Computed values

Within HSE06, Ga$_2$In$_2$BAs$_5$ (Cm) (+2% [100] uniaxial strain) is found to have a volume of 23.0 Å³/atom.

Within optPBE-vdW, cubic FeBaO$_3$ (Pm$\bar{3}$m) is found to have a calculated band gap of 0.00 eV.

Al$_6$InP$_2$As$_5$ (Imm2) was studied in PET-OMAD-S (machine-learned potential), where its lowest q = 0 optical phonon frequency ν$_{opt}$ (minus sign if imaginary) equals 45.71 1/cm.

Ga$_2$Fe$_2$S$_5$ (P$\bar{3}$m1) was studied in LDA (remark: not the ground state; doubtful), where its formation energy per atom equals -0.57 eV per atom.

Within r²SCAN, Mo$_4$Al$_2$Nb$_3$ (P$\bar{3}$m1) is found to have an average DOS within approximately ±0.2 eV of the Fermi level of 0.587 states/eV per atom, a G$_{Hill}$ of 71.43 GPa, a Young's modulus E in the Hill approximation of 190.5 GPa, a single-crystal elastic constant C11 of 293.3 GPa, a single-crystal elastic constant C12 of 158.7 GPa and a single-crystal elastic constant C13 of 120.2 GPa.

Within HSE06, Ta4RhSn (I422) is found to have a calculated band gap of 0.00 eV.

Within MS-PBEl, Fe3Pb (P63/mmc) (on the lattice of Fe3Sn) is found to have an average DOS within approximately ±0.2 eV of the Fermi level of 0.595 states/eV per atom, a spin polarization near the Fermi level of -22.31 % and a maximum spin magnetic moment on a single atom of 2.552 μ_B.

F6NaRhSr (P312) (+0.8% biaxial strain parallel to (0001)) was studied in DD-RSH-CAM, where its calculated E$_g$^dir equals 9.406 eV.

Al$_2$In$_3$As$_2$Sb$_3$ (R3m) (-3% (0001) biaxial strain, out-of-plane dimension fixed) was studied in PBEsol, where its strain energy equals 21.27 meV/atom and its mean in-plane stress σ$_∥$ (positive = tensile) equals -4.058 GPa.

Within r²SCAN, CuSrO$_2$ (Cmcm) (-3.6% [001] uniaxial strain) is found to have a maximum first-shell bond length around copper of 1.928 Å and an average transverse strain of 0.985 %.

Ru$_4$LaSb$_{12}$ (Im$\bar{3}$) (-0.75% [001] uniaxial strain) was studied in r²SCAN, where its volumetric mass density equals 8.219 g/cm³, its avg. NN distance r$_{NN}$ equals 2.672 Å, its shortest La–X distance (X in the first shell) equals 3.486 Å, its maximum first-shell bond length around lanthanum equals 3.518 Å and its average transverse strain equals 0.153 %.

Within HSE06@PBE, SnZrLaKO$_6$ (I$\bar{4}$) (biaxial ε$_∥$ = +2%, (110) plane) is found to have a calculated band gap of 5.57 eV.